Simulation summary

Crystal	Symmetry	System	Theory	Theoretical band gap [eV]
Ti3Mo3Ge2Si	P-62m	+1% axial strain in the [0001] direction	PBEsol	0.0